| crystal | symmetry | case | method | result |
|---|---|---|---|---|
| Ba2ZrSnO6 | Fm-3m | - | DFT-PBE | lowest optical phonon frequency at Γ (imaginary shown as negative) 68.11 cm⁻¹; average ε$_∞$ 4.632; static refractive index n(0) averaged over directions 2.152; birefringence Δn (n$_e$ − n$_o$) 0.000 |
| ordered Li$_2$ZnSi$_{0.5}$Ge$_{0.5}$O$_4$ | Pm, No. 6 | - | MACE-MPA-0 (machine-learned potential) | lowest optical phonon frequency at Γ (imaginary shown as negative) 100.6 cm⁻¹ |
| epsilon-InSe | P-6m2 | +1% biaxial strain in the (0001) plane | PET-OMAD-S+D3(BJ) (machine-learned potential) | lowest optical phonon frequency at Γ (imaginary shown as negative) 24.09 cm⁻¹ |
| Co$_2$MgO$_3$ | Cmc2$_1$, No. 36 | - | rigid-ion Morse (force field) | lowest optical phonon frequency at Γ (imaginary shown as negative) 78.30 cm⁻¹ |